DFT results

At the r2SCAN+rVV10 level, La2ZnO2Cl4 (P-4m2) shows a r2SCAN (∂p/∂T)_V at 300 K of 1.43 MPa/K.

According to r²SCAN, B2O3 (Cc) has a r2SCAN (∂p/∂T)_V at 300 K of 1.11 MPa/K.

At the r2SCAN+rVV10 level, KLu2AuO4 (P-3m1) shows a r2SCAN (∂p/∂T)_V at 300 K of 2.63 MPa/K.

According to r²SCAN, LiNb4S8 (R3m) has a r2SCAN (∂p/∂T)_V at 300 K of 1.32 MPa/K.

At the r2SCAN+rVV10 level, Cs2ReCl6 (Fm-3m) shows a r2SCAN (∂p/∂T)_V at 300 K of 1.85 MPa/K.

According to r2SCAN+rVV10, Cu2GaS2Br (I-4m2) has a r2SCAN (∂p/∂T)_V at 300 K of 2.17 MPa/K.

According to r²SCAN, hexagonal La2O3 (P-3m1) has a r2SCAN (∂p/∂T)_V at 300 K of 4.52 MPa/K.